DFT results

At the r2SCAN+rVV10 level, the reaction HF(g) → HF(surface, split or whole) on α-cristobalite SiO2(101) with 4.9 × 10^14 cm⁻² single silanols, after adsorbing 3.7 × 10^14 cm⁻² HF (1.63 nm² cell) (remark: not checked against measurements) shows a mean differential reaction energy over the range from zero to this coverage of -0.94 eV and a mean energy of reaction for raising the coverage from 2.5 per nm² to this value of -0.67 eV. According to r2SCAN+rVV10, the reaction HCl(g) → Cl(surface) + 1/2 H2(g) on initially bare β-Si3N4(10-10), after adsorbing 1.5 Cl per nm² (1.32 nm² cell) (remark: not checked against measurements; a rebuilt layer, which a real surface needn't reach) has a mean differential reaction energy over the range from zero to this coverage of -2.41 eV. At the rev-vdW-DF2//r2SCAN+rVV10 level, the reaction HF(g) → F(surface) + 1/2 H2(g) on Ru(0001)-(2×2)-O (0.25 ML, hcp sites) after adsorption of 15.9 F/nm² (1.01 nm² cell) (remark: r2SCAN+rVV10 missed its lab check; a rebuilt layer, which a real surface needn't reach) shows a mean differential reaction energy over the range from zero to this coverage of 0.35 eV. At the r2SCAN+rVV10 level, the reaction HBr(g) → Br(surface) + 1/2 H2(g) on Br-adsorbed Si(100) (θ = 1.7 Br/nm², clean starting surface: p(2×2), buckled dimers) (1.18 nm² cell) (remark: this method missed its lab check on metals) shows a mean differential reaction energy over the range from zero to this coverage of -1.94 eV. According to RPBE//r2SCAN+rVV10, the reaction O(surface) + F2(g) → 2 F(surface) + 1/2 O2(g) on initially bare bixbyite In2O3(111), after replacing 10.1 O per nm² by 2 F each (1.78 nm² cell) (remark: not checked against measurements; a rebuilt layer, which a real surface needn't reach) has a mean differential reaction energy over the range from zero to this coverage of -3.87 eV. At the rev-vdW-DF2//r2SCAN+rVV10 level, the reaction HBr(g) → Br(surface) + 1/2 H2(g) on initially bare NiSi(010), in the setting Pnma, whose b is the shortest axis, after adsorbing 7.1 Br per nm² (1.13 nm² cell) (remark: not checked against measurements; a rebuilt layer, which a real surface needn't reach; the starting surface has a lower form) shows a mean differential reaction energy over the range from zero to this coverage of -1.24 eV. At the rev-vdW-DF2//r2SCAN+rVV10 level, the reaction F(g) → F(surface) on Ir(111) slab, initially bare, with F surface coverage of 23.6 atoms per square nanometre (0.76 nm² cell) (remark: r2SCAN+rVV10 missed its lab check; a rebuilt layer, which a real surface needn't reach) shows a mean differential reaction energy over the range from zero to this coverage of -3.27 eV. At the r2SCAN+rVV10 level, the reaction 1/2 I2(g) → I(surface) on initially bare RuAl(110), after adsorbing 4.0 I per nm² (1.00 nm² cell) (remark: this method missed its lab check; r2SCAN+rVV10's magnetism here may be an artefact) shows a mean differential reaction energy over the range from zero to this coverage of -2.37 eV and a mean energy of reaction for raising the coverage from 1.0 per nm² to this value of -2.39 eV.